Relaxed structures from a DFT study of cyclo[CH2CH2CH2CH2CH] adsorbed on Al-terminated Ni2Al3(10-11)

They can include metastable forms and reference structures, such as a clean host or a free molecule. Learned potentials proposed many of the starting structures, and made any amorphous part.

A slab (Al60C5H9Ni30), relaxed in rev-vdW-DF2 with the first 50 atoms held:
104
Lattice="11.7163 0 0 -5.5533 10.3166 0 0 0 27.5" pbc="T T F"
Al 5.361 1.13 6
Al 1.908 3.193 6
Al -1.546 5.256 6
Al 6.716 7.32 6
Al 3.262 9.383 6
Al 2.685 0.572 6.108
Al 8.154 1.882 6.054
Al -0.769 2.635 6.108
Al 4.7 3.946 6.054
Al 7.493 4.698 6.108
Al 1.246 6.009 6.054
Al 4.039 6.762 6.108
Al -2.208 8.072 6.054
Al 0.585 8.825 6.108
Al 6.055 10.136 6.054
Ni 9.837 0.777 7.418
Ni 6.383 2.841 7.418
Ni 2.929 4.904 7.418
Ni -0.524 6.967 7.418
Ni -3.978 9.031 7.418
Ni 7.162 0.221 7.528
Ni 3.708 2.284 7.528
Ni 0.254 4.348 7.528
Ni -3.2 6.411 7.528
Ni 5.063 8.474 7.528
Al 2.598 0.427 8.839
Al -0.856 2.49 8.839
Al 7.407 4.553 8.839
Al 3.953 6.617 8.839
Al 0.499 8.68 8.839
Al 5.391 1.179 8.892
Al 8.184 1.932 8.946
Al 1.937 3.243 8.892
Al 4.73 3.995 8.946
Al -1.517 5.306 8.892
Al 1.276 6.059 8.946
Al 6.746 7.369 8.892
Al -2.178 8.122 8.946
Al 3.292 9.433 8.892
Al 6.085 10.185 8.946
Ni 7.074 0.074 10.257
Ni 3.62 2.138 10.257
Ni 0.166 4.201 10.257
Ni -3.287 6.264 10.257
Ni 4.975 8.328 10.257
Ni 0.945 1.582 10.366
Ni 9.207 3.645 10.366
Ni 5.753 5.708 10.366
Ni 2.299 7.771 10.366
Ni -1.155 9.835 10.366
Al 8.097 1.811 11.635
Al 4.646 3.872 11.635
Al 1.208 5.925 11.635
Al -2.244 7.988 11.635
Al 2.614 0.449 11.71
Al -0.844 2.516 11.711
Al 7.413 4.583 11.721
Al 6.792 7.412 11.743
Al 0.521 8.698 11.719
Al 3.307 9.494 11.742
Al 6.003 10.048 11.653
Al 5.411 1.219 11.773
Al 1.96 3.28 11.758
Al -1.491 5.342 11.772
Al 3.991 6.681 11.785
Ni 9.893 0.866 13.246
Ni 0.831 1.391 13.21
Ni 9.085 3.458 13.209
Ni 2.968 4.968 13.245
Ni 5.612 5.523 13.234
Ni 2.203 7.559 13.232
Ni -3.927 9.121 13.248
Ni -1.262 9.638 13.209
Ni 6.436 2.913 13.267
Ni -0.485 7.048 13.267
Al 7.985 1.558 14.399
Al 4.522 3.635 14.395
Al 1.059 5.71 14.398
Al 6.631 7.338 14.414
Al -2.412 7.77 14.399
Al 3.321 9.316 14.411
Al 2.732 0.636 14.465
Al 5.357 1.093 14.482
Al -0.737 2.705 14.467
Al 1.89 3.168 14.45
Al 7.512 4.785 14.466
Al -1.576 5.235 14.481
Al 0.655 8.886 14.461
Al 5.905 9.886 14.454
Al 3.967 6.639 14.741
H 4.66 4.329 16.527
H 1.618 6.079 16.579
C 3.805 6.404 16.752
H 4.395 7.227 17.191
C 4.342 5.06 17.316
C 2.368 6.516 17.294
H 2.603 3.765 17.518
H 2.047 7.557 17.455
H 5.254 5.215 17.915
C 3.202 4.444 18.152
C 2.338 5.645 18.555
H 1.321 5.361 18.868
H 3.566 3.855 19.006
H 2.809 6.193 19.389

A slab (Al60C5H9Ni30), relaxed in rev-vdW-DF2 with the first 50 atoms held:
104
Lattice="11.7163 0 0 -5.5533 10.3166 0 0 0 27.5" pbc="T T F"
Al 5.361 1.13 6
Al 1.908 3.193 6
Al -1.546 5.256 6
Al 6.716 7.32 6
Al 3.262 9.383 6
Al 2.685 0.572 6.108
Al 8.154 1.882 6.054
Al -0.769 2.635 6.108
Al 4.7 3.946 6.054
Al 7.493 4.698 6.108
Al 1.246 6.009 6.054
Al 4.039 6.762 6.108
Al -2.208 8.072 6.054
Al 0.585 8.825 6.108
Al 6.055 10.136 6.054
Ni 9.837 0.777 7.418
Ni 6.383 2.841 7.418
Ni 2.929 4.904 7.418
Ni -0.524 6.967 7.418
Ni -3.978 9.031 7.418
Ni 7.162 0.221 7.528
Ni 3.708 2.284 7.528
Ni 0.254 4.348 7.528
Ni -3.2 6.411 7.528
Ni 5.063 8.474 7.528
Al 2.598 0.427 8.839
Al -0.856 2.49 8.839
Al 7.407 4.553 8.839
Al 3.953 6.617 8.839
Al 0.499 8.68 8.839
Al 5.391 1.179 8.892
Al 8.184 1.932 8.946
Al 1.937 3.243 8.892
Al 4.73 3.995 8.946
Al -1.517 5.306 8.892
Al 1.276 6.059 8.946
Al 6.746 7.369 8.892
Al -2.178 8.122 8.946
Al 3.292 9.433 8.892
Al 6.085 10.185 8.946
Ni 7.074 0.074 10.257
Ni 3.62 2.138 10.257
Ni 0.166 4.201 10.257
Ni -3.287 6.264 10.257
Ni 4.975 8.328 10.257
Ni 0.945 1.582 10.366
Ni 9.207 3.645 10.366
Ni 5.753 5.708 10.366
Ni 2.299 7.771 10.366
Ni -1.155 9.835 10.366
Al 8.099 1.808 11.635
Al 4.661 3.862 11.635
Al 1.211 5.924 11.635
Al 5.998 10.063 11.635
Al 2.61 0.452 11.71
Al -0.85 2.518 11.719
Al -1.47 5.349 11.741
Al 3.975 6.636 11.721
Al 6.761 7.43 11.743
Al -2.26 7.985 11.653
Al 0.516 8.703 11.711
Al 5.413 1.218 11.758
Al 1.963 3.279 11.773
Al 7.445 4.617 11.785
Al 3.312 9.472 11.772
Ni 0.823 1.394 13.209
Ni 6.422 2.905 13.245
Ni 9.066 3.459 13.232
Ni 5.657 5.495 13.235
Ni -0.473 7.058 13.246
Ni 2.193 7.575 13.21
Ni -3.923 9.119 13.247
Ni -1.268 9.644 13.21
Ni 9.891 0.849 13.267
Ni 2.968 4.985 13.267
Al 5.348 1.102 14.449
Al 7.98 1.575 14.397
Al 4.511 3.641 14.394
Al -1.635 5.277 14.41
Al 1.041 5.706 14.399
Al 6.773 7.253 14.413
Al 5.885 9.812 14.399
Al 2.719 0.644 14.465
Al -0.749 2.725 14.46
Al 1.877 3.171 14.482
Al 4.107 6.819 14.466
Al -2.357 7.822 14.454
Al 0.631 8.886 14.467
Al 3.257 9.347 14.481
Al 7.419 4.575 14.741
H 5.056 4.095 16.528
H 8.051 2.243 16.576
C 7.289 4.319 16.752
H 7.732 5.231 17.19
C 8.072 3.108 17.294
C 5.851 4.151 17.316
H 5.543 2.004 17.496
H 9.139 3.324 17.461
H 5.557 5.022 17.925
C 5.85 2.849 18.14
C 7.314 2.659 18.549
H 7.549 1.629 18.857
H 5.152 2.879 18.99
H 7.568 3.329 19.388

A slab (Al60C5H9Ni30), relaxed in rev-vdW-DF2 with the first 50 atoms held:
104
Lattice="11.7163 0 0 -5.5533 10.3166 0 0 0 27.5" pbc="T T F"
Al 5.361 1.13 6
Al 1.908 3.193 6
Al -1.546 5.256 6
Al 6.716 7.32 6
Al 3.262 9.383 6
Al 2.685 0.572 6.108
Al 8.154 1.882 6.054
Al -0.769 2.635 6.108
Al 4.7 3.946 6.054
Al 7.493 4.698 6.108
Al 1.246 6.009 6.054
Al 4.039 6.762 6.108
Al -2.208 8.072 6.054
Al 0.585 8.825 6.108
Al 6.055 10.136 6.054
Ni 9.837 0.777 7.418
Ni 6.383 2.841 7.418
Ni 2.929 4.904 7.418
Ni -0.524 6.967 7.418
Ni -3.978 9.031 7.418
Ni 7.162 0.221 7.528
Ni 3.708 2.284 7.528
Ni 0.254 4.348 7.528
Ni -3.2 6.411 7.528
Ni 5.063 8.474 7.528
Al 2.598 0.427 8.839
Al -0.856 2.49 8.839
Al 7.407 4.553 8.839
Al 3.953 6.617 8.839
Al 0.499 8.68 8.839
Al 5.391 1.179 8.892
Al 8.184 1.932 8.946
Al 1.937 3.243 8.892
Al 4.73 3.995 8.946
Al -1.517 5.306 8.892
Al 1.276 6.059 8.946
Al 6.746 7.369 8.892
Al -2.178 8.122 8.946
Al 3.292 9.433 8.892
Al 6.085 10.185 8.946
Ni 7.074 0.074 10.257
Ni 3.62 2.138 10.257
Ni 0.166 4.201 10.257
Ni -3.287 6.264 10.257
Ni 4.975 8.328 10.257
Ni 0.945 1.582 10.366
Ni 9.207 3.645 10.366
Ni 5.753 5.708 10.366
Ni 2.299 7.771 10.366
Ni -1.155 9.835 10.366
Al 8.096 1.813 11.635
Al 4.647 3.872 11.636
Al 1.211 5.926 11.635
Al -2.242 7.986 11.636
Al 2.615 0.45 11.709
Al -0.844 2.516 11.709
Al 7.413 4.586 11.726
Al 6.793 7.416 11.733
Al 0.523 8.699 11.722
Al 3.307 9.496 11.739
Al 6.002 10.049 11.653
Al 5.41 1.219 11.773
Al 1.961 3.281 11.756
Al -1.489 5.342 11.772
Al 3.992 6.684 11.792
Ni 9.894 0.868 13.243
Ni 0.831 1.39 13.207
Ni 9.082 3.459 13.211
Ni 2.97 4.965 13.248
Ni 5.604 5.522 13.246
Ni 2.202 7.556 13.245
Ni -3.925 9.122 13.244
Ni -1.259 9.638 13.207
Ni 6.437 2.91 13.267
Ni -0.485 7.048 13.268
Al 7.986 1.553 14.398
Al 1.892 3.163 14.444
Al 4.524 3.628 14.399
Al 1.054 5.699 14.39
Al 6.634 7.339 14.395
Al -2.407 7.778 14.403
Al 3.331 9.314 14.405
Al 2.734 0.635 14.463
Al 5.359 1.09 14.483
Al -0.734 2.711 14.461
Al 7.503 4.779 14.476
Al -1.586 5.239 14.478
Al 0.655 8.885 14.467
Al 5.909 9.889 14.455
Al 3.953 6.631 14.763
H 4.469 4.322 16.611
H 1.284 5.989 16.679
C 4.059 6.515 16.804
H 5 7.042 17.036
H 2.486 8.069 17.116
H 2.229 3.899 17.242
C 4.103 5.074 17.355
C 1.847 6.027 17.642
C 2.886 7.148 17.576
C 2.664 4.734 17.82
H 4.815 4.987 18.193
H 1.081 6.174 18.418
H 3.198 7.415 18.604
H 2.663 4.415 18.873

A slab (Al60C5H9Ni30), relaxed in rev-vdW-DF2 with the first 50 atoms held:
104
Lattice="11.7163 0 0 -5.5533 10.3166 0 0 0 27.5" pbc="T T F"
Al 5.361 1.13 6
Al 1.908 3.193 6
Al -1.546 5.256 6
Al 6.716 7.32 6
Al 3.262 9.383 6
Al 2.685 0.572 6.108
Al 8.154 1.882 6.054
Al -0.769 2.635 6.108
Al 4.7 3.946 6.054
Al 7.493 4.698 6.108
Al 1.246 6.009 6.054
Al 4.039 6.762 6.108
Al -2.208 8.072 6.054
Al 0.585 8.825 6.108
Al 6.055 10.136 6.054
Ni 9.837 0.777 7.418
Ni 6.383 2.841 7.418
Ni 2.929 4.904 7.418
Ni -0.524 6.967 7.418
Ni -3.978 9.031 7.418
Ni 7.162 0.221 7.528
Ni 3.708 2.284 7.528
Ni 0.254 4.348 7.528
Ni -3.2 6.411 7.528
Ni 5.063 8.474 7.528
Al 2.598 0.427 8.839
Al -0.856 2.49 8.839
Al 7.407 4.553 8.839
Al 3.953 6.617 8.839
Al 0.499 8.68 8.839
Al 5.391 1.179 8.892
Al 8.184 1.932 8.946
Al 1.937 3.243 8.892
Al 4.73 3.995 8.946
Al -1.517 5.306 8.892
Al 1.276 6.059 8.946
Al 6.746 7.369 8.892
Al -2.178 8.122 8.946
Al 3.292 9.433 8.892
Al 6.085 10.185 8.946
Ni 7.074 0.074 10.257
Ni 3.62 2.138 10.257
Ni 0.166 4.201 10.257
Ni -3.287 6.264 10.257
Ni 4.975 8.328 10.257
Ni 0.945 1.582 10.366
Ni 9.207 3.645 10.366
Ni 5.753 5.708 10.366
Ni 2.299 7.771 10.366
Ni -1.155 9.835 10.366
Al 8.115 1.798 11.635
Al 4.665 3.86 11.635
Al -2.266 8.002 11.637
Al 5.999 10.063 11.634
Al 2.604 0.457 11.724
Al 1.985 3.285 11.741
Al 7.429 4.571 11.721
Al -1.498 5.371 11.73
Al 1.197 5.921 11.652
Al 3.969 6.637 11.707
Al 0.51 8.706 11.711
Al 5.417 1.215 11.773
Al -0.817 2.556 11.788
Al 6.763 7.409 11.775
Al 3.315 9.47 11.76
Ni 9.874 0.845 13.239
Ni 0.802 1.396 13.236
Ni 9.11 3.427 13.241
Ni 2.983 4.994 13.244
Ni 5.647 5.509 13.21
Ni -0.467 7.053 13.248
Ni 2.189 7.586 13.205
Ni -1.281 9.646 13.215
Ni 6.419 2.92 13.267
Ni -3.924 9.1 13.271
Al 7.962 1.577 14.396
Al 1.811 3.219 14.409
Al 4.491 3.64 14.399
Al -1.473 5.179 14.392
Al -2.375 7.741 14.403
Al 5.872 9.82 14.385
Al 2.699 0.664 14.471
Al 5.328 1.108 14.481
Al 7.564 4.755 14.463
Al 1.11 5.772 14.453
Al 4.087 6.825 14.459
Al 6.714 7.279 14.487
Al 0.62 8.896 14.466
Al 3.246 9.36 14.456
Al -0.843 2.508 14.757
H 8.53 1.959 16.559
C -0.966 2.197 16.772
H -0.514 1.193 16.89
H -1.236 5.012 16.972
C 9.31 2.207 17.323
H 0.706 3.585 17.26
H 8.313 4.18 17.32
C -0.249 3.217 17.675
C 9.071 3.625 17.902
C -1.278 4.338 17.852
H 9.173 1.436 18.101
H -0.019 2.766 18.66
H -1.088 4.969 18.733
H 8.69 3.562 18.931
